Calculated properties

TiSe5 (space group Cmcm, orthorhombic), at T = 300 K; r2SCAN+rVV10; cutoff frequency for 50% of the phonon heat transport 50 1/cm; cutoff frequency for 90% of the phonon heat transport 118 1/cm
Hf2SnC MAX phase (space group P63/mmc); DFT (r2SCAN); λ 0.41; share of the total EPC constant due to the three lowest-frequency phonon branches 20 %; critical temperature for superconductivity 0.42 K; superconducting critical temperature Tc (anisotropic calculation) 0.69 K; Tc (McMillan) 0.48 K; critical temperature Tc estimated with the Allen–Dynes equation 0.49 K